DFT-r2SCAN gives the B–vacancy complex (B_Si–V_O) in α-quartz silicon dioxide (charge +1, C1 symmetry) a mean separation of the defect's boron atom from 3 neighbouring oxygen atoms of 1.367 Å and a total spin magnetic moment of 0 μB.